First-principles data

| crystal | symmetry | theory | average volume per atom [Å3/atom] |
|---|---|---|---|
| LuB3O6 | Pca21 | r2SCAN | 8.4 |
| sodium yttrium carbonate (NaY(CO3)2) | Pmc21 | HSE06 | 11.5 |